the third transition state in the aqueous cleavage of the W-N bond of WO2(OH)-NHWO2OH (a cluster model of the oxidised surface of a nitride of W) by H3PO4, 3 further explicit waters, etchant at 1 mol/L, a path on which the metal first binds the new group; at this point: W-N breaks by B3LYP-D4/C-PCM (remark: the vibrations don't confirm a saddle) => d(W–N) for the bond to the leaving group 3.166 Å, magnitude of the unstable-mode frequency 16 cm^-1
Ta (space group Im-3m), substitutional Re (Ta site) at the 1/2⟨111⟩ dislocation of screw character, Burgers vector b = 1/2⟨111⟩, ξ = ⟨111⟩, linear defect density of 1 per 8.5 Å by r2SCAN on PBEsol geometries (remark: this method missed its lab check; only the best place tried, as it's hardly bound or is repelled) => defect–dislocation interaction energy, with attraction counted as positive -0.03 eV
α-cristobalite SiO2(101) with 4.9 single silanols per nm², reaction La-O-H* + Zr(NMe2)4 → La-O-Zr(NMe2)3* + HNMe2 (next cycle's ligand exchange; following O-H* + LaCp3 → O-La(C5H5)2* + CpH and then O-La(C5H5)2* + H2O → O-La(C5H5)(OH)* + CpH and then O-La(C5H5)(OH)* + H2O → O-La(OH)2* + CpH; the grafted La is bonded to two O and two OH of the surface), 1.63 nm² cell by r2SCAN+rVV10 (remark: other bonds change too; the starting surface has a lower form) => ΔZPE‡ relative to the adsorbed pre-reaction complex -0.08 eV
wurtzite GaN (space group P63mc), Si on N's site, neutral, 1 unpaired electron by PBEsol (remark: from a small supercell, whose images affect the defect strongly) => distance between Si and its 4th closest Ga neighbour 2.25 Å, Si–Ga stretching force constant for the 4th nearest Ga atom 9.6 eV/Å²
substitutional Nb at the Ti site 3.1 Å below the Si/Ti-terminated TiSi(210) surface, b < c < a setting by RPBE on rescaled rev-vdW-DF2 geometries (remark: the same calculation in rev-vdW-DF2 missed its lab check on pure metals) => formation energy of substitutional Nb on the Ti site (referenced to the elemental solids) 0.11 eV, solute segregation energy (zero at the corresponding site 5.1 Å deep, negative where this site is more stable) -0.08 eV
non-crystalline In-Zn oxide of metal composition In:Zn = 2:1, O atom (bonded to 2 In and 2 Zn; 3.18 Å from the defect) at interstitial H (charge -1; as H on metal; nearest metals In at 1.9 Å, In at 2.0 Å, Zn at 2.5 Å, Zn at 2.8 Å and In at 3.0 Å) by r2SCAN (remark: such values missed their lab check; a learned potential made the glass; usually not the lowest form at this charge; the sign means little, as η is near 1) => ¹⁷O quadrupolar coupling constant C_Q -1.04 MHz, EFG tensor asymmetry 0.93
single W adatom on the Ru(0001) surface whose outermost layer is one-quarter Ge by PBEsol (remark: the added element's arrangement is assumed) => adatom–Ru bond length (shortest) at the most stable site 2.32 Å, height above the topmost atom of the clean surface at the most stable adsorption site 1.54 Å, Bader charge in the most favourable adsorption site 0.46 e, adatom local spin magnetic moment, magnitude, by Hirshfeld analysis at the energetically most favorable site 0.00 Bohr magnetons
GaP, Cd–Cd complex (Cd<sub>Ga</sub>–Cd<sub>Ga</sub>), charge -1, spin 1/2, about C2v symmetry, nucleus: P with 4 Ga at 2.35 to 2.36 Å, 6.61 Å from the atom with the most spin, mean of 4 alike by DD-PBE0 on HSE06 geometries => spin-up minus spin-down electron count in the atom's Voronoi cell 0.014 electrons